Computed values

Calculations on Mg3Te2Cl2 (space group I213) with PBEsol yield a cell volume per atom of 25 A^3/atom. Calculations on Al6ZrSn (space group Amm2) with r²SCAN+rVV10 yield a cell volume per atom of 18 A^3/atom. With r2SCAN, we obtain for Mg2Hg5STe6 (space group R3m) a cell volume per atom of 33 A^3/atom. With OFR2, we obtain for Ti4RhPd (space group P4/mmm) a cell volume per atom of 15 A^3/atom. Calculations on LaAgCdSb2 (space group P3m1) (at 1 GPa) with r2SCAN yield a cell volume per atom of 28 A^3/atom. With PBEsol, we obtain for MnAg2SnTe4 (space group I-42m) a cell volume per atom of 31 A^3/atom. Calculations on YScIn2N4 (space group I4/mmm) (at 8 GPa) with PBEsol yield a cell volume per atom of 12 A^3/atom. Calculations on ordered Sn1.5Si1.5Pb (space group P3m1) (+1% biaxial strain in the (10-10) plane) with optPBE-vdW (remark: doubtful: the k-mesh, or the interpolation on it, may be too coarse) yield a cell volume per atom of 32 A^3/atom.